Simulation summary

When Sc2RuNi (No. 123) is calculated with hybrid DFT (HSE06), the lowest ω_opt(Γ) (< 0 if imaginary) is 144.2 1/cm.
We ran HISS on Mo3Fe (No. 223) and found that its lowest ω_opt(Γ) (< 0 if imaginary) is 134.8 1/cm.
We ran DFT (PBEsol) on RbNiO6I (No. 149) and found that its lowest ω_opt(Γ) (< 0 if imaginary) is 68.94 1/cm.
When Hg3Zn3Se4Te2 (No. 8) is calculated with PET-MAD-S 1.6+D3(BJ) (machine-learned potential), the lowest ω_opt(Γ) (< 0 if imaginary) is 18.56 1/cm.
We ran MACE-MPA-0 (machine-learned potential) on LaMoO4 (No. 141) and found that its lowest ω_opt(Γ) (< 0 if imaginary) is 62.00 1/cm.
When B4NAsSb2 (Amm2) is calculated with MACE-MPA-0 (machine-learned potential), the lowest ω_opt(Γ) (< 0 if imaginary) is -350.7 1/cm.
When Cd2Zn5S4Se3 (No. 160) is calculated with PET-MAD-S 1.6 (machine-learned potential), the lowest ω_opt(Γ) (< 0 if imaginary) is 24.67 1/cm.
We ran DFT (PBEsol) on RbInP (C2/m) and found that its lowest ω_opt(Γ) (< 0 if imaginary) is 60.34 1/cm.